Calculated properties

| compound | case | theory | remark | result |
|---|---|---|---|---|
| a-SiO₂ (4.1 OH/nm²) | Si atom (in C7H20NSi, which has no bond to the surface; bonded to 3 C and N) of reacted SiMe3(NEt2) (turned into C7H20NSi (with H from the slab, with no bond to the surface)), surface coverage 0.69 nm⁻² | HSE06 ΔSCF on r²SCAN+rVV10 geometries | its lab check passed, but had no case like this; one small patch, and a learned potential made the glass; the surface is metastable, as it has a lower form; other products may be lower | Si 2p3/2 binding energy (referenced to the vacuum level of the adsorbate-free surface, calibrated to one measured line) 106.87 eV; Si 2p3/2 binding energy shift relative to the substrate peak -2.05 eV |
| Si(100)-(2×1) slab with one OH at the same end of every dimer in a row and one H at the opposite end | surface Si atom (bonded to O and 2 Si, and to O of the adsorbate; 1.5 Å below the adsorbate-free surface's top heavy atom) beside reacted MoO2Cl2 (inserted into a surface Si-Si bond), surface coverage 0.85 nm⁻² | r²SCAN ΔSCF on r²SCAN+rVV10 geometries | its lab check passed, but had no case like this; other products may be lower | Si 2p3/2 binding energy (referenced to the vacuum level of the adsorbate-free surface, calibrated to one measured line) 105.35 eV; Si 2p3/2 binding energy shift relative to the substrate peak 1.78 eV; initial-state part of BE(Si 2p3/2) − BE(substrate Si 2p3/2) 1.13 eV; final-state (screening) contribution to the Si 2p3/2 binding energy shift from the substrate line 0.65 eV |